{"compound": "CoCu", "space_group": "#187", "method": "MACE-MPA-0 (machine-learned potential)", "bulk modulus [GPa]": 152}
{"compound": "NbMo3S7Se", "space_group": "P3m1", "method": "GFN1-xTB (tight binding)", "remark": "doubtful: it relaxed to a cell whose proportions differ from the given one's by over 8%", "bulk modulus [GPa]": 53}
{"compound": "AlGa2P2As", "space_group": "#44", "method": "PET-OMAD-S (machine-learned potential)", "bulk modulus [GPa]": 74}
{"compound": "cubic antiperovskite Sr3NBi", "method": "PBE+D3(BJ)", "bulk modulus [GPa]": 45}